According to PBEsol, SnGe6Si3 (space group Cm) (under uniaxial strain of +2.4% in the [100] direction) has a strain energy of 5.469 meV per atom and a stress along the uniaxial loading direction (positive for tension) of 3.147 GPa.

At the PBE level, TaWMo2Si8 (space group I-4m2) ((001)-plane biaxial strain: +3%, cell clamped out of plane) shows a strain energy of 34.39 meV per atom and a ⟨σ∥⟩ (tension positive) of 12.43 GPa.

According to PET-MAD-S 1.6 (machine-learned potential), Al4SbPAs2 (space group Pm) (-0.75% uniaxial strain along [001]) (remark: without LO-TO splitting) has a highest Γ-point phonon frequency of 400 cm-1.

According to PBE, infinite-layer CaFeO2 (space group P4/mmm) (at the lattice parameters of CaCuO2) has a DOS at the Fermi level of 0.482 states/eV per atom, a ⟨vF⟩ of 3.316 10⁵ m/s, a spin polarization near EF of -68.37 % and a max. atomic spin moment ms of 2.689 Bohr magnetons.

At the PBEsol level, Mn2CuCdSb2 (space group R3m) shows a DOS within ~0.2 eV of EF of 0.514 states/eV per atom, a spin polarization near EF of -23.81 % and a max. atomic spin moment ms of 3.838 Bohr magnetons.

According to PBE, wurtzite SiGe (space group P63mc) (input structure: wurtzite (B4)) has a formation energy per atom of 0.0 eV atom⁻¹.

According to rigid-ion Morse (force field), ScAl3O6 (space group R-3) has an average volume per atom of 9 Å^3/atom.

According to HSE06@PBE, Mg4H7F (space group Amm2) (uniaxially strained by -1.5% along [010], zero transverse strain) has a calculated direct band gap of 5.937 eV.

At the PBE level, Dy2Co12P7 (space group P-6) shows a lattice constant a of 9.002 Å and a c of 3.582 Å.

According to r2SCAN, PdAu (space group P4/nmm) has a lattice constant a of 2.840 Å, a c of 8.060 Å, a ρ_calc of 15.50 g cm⁻³ and an average nearest-neighbour interatomic distance of 2.804 Å.

According to revPBE, SbGa2AlN4 (space group P-42m) has a DOS within ~0.2 eV of EF of 0.212 states/eV per atom.

According to SevenNet-l3i5 (machine-learned potential), ZrPtNi2Si4 (space group Pm) (remark: doubtful: it relaxed to a cell whose proportions differ from the given one's by over 8%; without LO-TO splitting) has a highest Γ-point phonon frequency of 442 cm-1.

At the LDA level, NaAgCuF4 (space group Pc) (+2.25% shear strain between [010] and [001]) (remark: doubtful) shows a reciprocal of the direction-averaged inverse hole effective mass of 5.834 m_e and a strain energy of 0.371 meV per atom.

According to PET-OMat-S+D3(BJ) (machine-learned potential), TeSe (space group P3221) ((0001) plane strained biaxially by +0.8%) (remark: without LO-TO splitting) has a highest Γ-point phonon frequency of 181 cm-1.

According to PBEsol, KLiTe (space group P4/nmm) ((001) plane strained biaxially by -2%) has a strain energy of 2.826 meV per atom and a ⟨σ∥⟩ (tension positive) of -0.805 GPa.

According to PET-MAD-S 1.6 (machine-learned potential), Zn2SeTe (space group R3m) ((0001)-plane biaxial strain: -3%, cell clamped out of plane) has a strain energy of 19.60 meV per atom and a ⟨σ∥⟩ (tension positive) of -4.377 GPa.